With LAK ΔSCF on r2SCAN geometries, we obtain for a Hf atom (bonded to 6 O at 1.99 to 2.26 Å and 1 N at 2.69 Å; 2.7 Å into the monoclinic HfO2(010) from the electrode's outer plane) in a stack of m-phase HfO$_2$(010) film between TiN(001) contacts (remark: atoms' shifts narrowly missed their lab check; one small model of the interface; the stack has a lower, rebuilt form; a final state screened by an electron from the metal, up to 1 eV under the poorly screened one; the oxide's binding energies are probably too high) a Hf 4f BE shift vs. HfF$_4$(g) (solid from E$_F$, gas from E$_{vac}$) of -8.01 eV.